{"compound": "MoTa3", "system": "(100)-cut slab, ≈9-Å-thick layer, film plane {110} in the underlying cubic frame, outermost Mo exchanged for W", "method": "PBEsol", "E_vac − E_F [eV]": 4.82}